First-principles data

crystal; space group; theory; result
rhombohedral La4Se3; R-3m; r2SCAN+rVV10; "imaginary part of the interband dielectric function at 0.5 eV 63; imaginary part of the interband dielectric function at 0.75 eV 44; imaginary part of the interband dielectric function at 1 eV 24; imaginary part of the interband dielectric function at 1.25 eV 15; imaginary part of the interband dielectric function at 1.5 eV 7.6; imaginary part of the interband dielectric function at 2 eV 4.6"
hexagonal Ba2AgAuAs2; P-6m2; r2SCAN+rVV10; "imaginary part of the interband dielectric function at 3 eV 10; imaginary part of the interband dielectric function at 5 eV 7.3"